First-principles data

tetragonal AlPd4Sc5 in P4/mmm by HSE => N(E) within ~0.2 eV of EF 0.458 states/eV per atom
(001)-oriented monoclinic Sn4AuNi surface in P21/c, 13.2 Å film by HSE (remark: doubtful) => N(E) within ~0.2 eV of EF 0.453 states/eV per atom
AuInBi in R-3m by GGA-PBEsol => N(E) within ~0.2 eV of EF 0.374 states/eV per atom
orthorhombic Co2Y2Mg3 in Cmmm by BLYP+SOC => N(E) within ~0.2 eV of EF 0.697 states/eV per atom